Crystal & Symmetry & Case & Method & Remark & Result \\
\hline
GaN & - & substitutional Zn on the Ga site next to an interstitial H atom, charge 0 & r2SCAN meta-GGA & such values missed their lab check & N 1s binding energy shift relative to defect-free bulk in the initial-state approximation (single atom 1.9 Å from the defect centre) 0.48 eV; initial-state N 1s core-level shift (CLS) in binding energy vs. pristine bulk, mean over 3 atoms 2.2 Å from the defect centre -0.27 eV; N 1s binding energy shift relative to defect-free bulk in the initial-state approximation (single atom 3.5 Å from the defect centre) 0.12 eV \\
beta-Si3N4 & P63/m, #176 & antisite Si on the N sublattice, charge -1, on the N site with 3 Si at 1.73 to 1.74 Å & r2SCAN meta-GGA & such values missed their lab check & initial-state N 1s core-level binding energy shift relative to the pristine crystal, averaged over 2 atoms at 2.9 Å from the defect center (lower value of 2 inequivalent site types at that distance) -0.90 eV; N 1s BE(defective) − BE(pristine), initial state only, 2-atom mean for the higher-valued of 2 kinds of site at 2.9 Å from the defect centre -0.69 eV; initial-state N 1s core-level shift (CLS) in binding energy vs. pristine bulk, mean over 2 atoms 3.0 Å from the defect centre -0.56 eV; initial-state N 1s core-level shift (CLS) in binding energy vs. pristine bulk, mean over 3 atoms 3.2 Å from the defect centre -0.43 eV; N 1s binding energy shift relative to defect-free bulk in the initial-state approximation (single atom 3.7 Å from the defect centre) -0.27 eV \\
wurtzite AlN & P63mc & C on Al's site, charge -1 & r2SCAN meta-GGA & such values missed their lab check & N 1s binding energy shift relative to defect-free bulk in the initial-state approximation (single atom 5.2 Å from the defect centre) -0.55 eV \\
sinoite (Si2N2O) & - & antisite N on the O sublattice next to antisite O on the N sublattice, charge 0 & r2SCAN meta-GGA & such values missed their lab check & N 1s binding energy shift relative to defect-free bulk in the initial-state approximation (single atom 1.4 Å from the defect centre) -2.04 eV; O 1s binding energy shift relative to defect-free bulk in the initial-state approximation (single atom 1.4 Å from the defect centre) 2.04 eV; N 1s binding energy shift relative to defect-free bulk in the initial-state approximation (single atom 2.4 Å from the defect centre) -0.02 eV; N 1s binding energy shift relative to defect-free bulk in the initial-state approximation (single atom 2.5 Å from the defect centre) 0.04 eV; O 1s binding energy shift relative to defect-free bulk in the initial-state approximation (single atom 2.6 Å from the defect centre) 0.24 eV; N 1s binding energy shift relative to defect-free bulk in the initial-state approximation (single atom 2.8 Å from the defect centre) 0.22 eV \\
BN & F-43m & C on B's site next to interstitial H, charge 0 & r2SCAN meta-GGA & such values missed their lab check & initial-state N 1s core-level shift (CLS) in binding energy vs. pristine bulk, mean over 3 atoms 1.7 Å from the defect centre 1.00 eV; N 1s binding energy shift relative to defect-free bulk in the initial-state approximation (single atom 1.8 Å from the defect centre) -2.35 eV; N 1s binding energy shift relative to defect-free bulk in the initial-state approximation (single atom 3.9 Å from the defect centre) -0.33 eV \\